According to DFT-r2SCAN, a (1 1 0)-oriented AuGeP2 surface (I-42d, tetragonal) (film thickness 7.8 Å) has an electron affinity (EA) of 5.1 eV.

According to DFT-HSE06, the (001) surface of Sc2MoO6 (P42/mnm) (9.3 Å film) has an electron affinity (EA) of 2.2 eV.

At the HSEsol level, a (0 0 1)-oriented RbBeF3 surface (P2_12_12_1, orthorhombic) (film thickness 6.3 Å) shows an electron affinity (EA) of 0.6 eV.

At the DFT-r2SCAN level, a (11-20)-oriented Cd3ZnS4 surface (R3m, rhombohedral) (film thickness 10.1 Å) shows an electron affinity (EA) of 4.1 eV.

According to HISS, an ultrathin sheet of In2SiS3 (P-1, triclinic) (2-layer slab) has an electron affinity (EA) of 2.7 eV.

As measured, BaTiO3 (phase not stated) has an electron affinity of 3.82 eV (conduction band minimum relative to vacuum). At the DFT-HSE06 level, the (001) surface of BaTiO3 (C2/c) (11.9 Å film) shows an electron affinity (EA) of 1.1 eV.

According to DFT-HSE06, the (010) surface of Ca4AuAgN2 (Amm2) (7.0 Å film) has an electron affinity (EA) of 3.0 eV.

According to DFT-r2SCAN, a (11-20)-oriented CaZnPH surface (R-3m, rhombohedral) (film thickness 4.0 Å) has an electron affinity (EA) of 2.4 eV.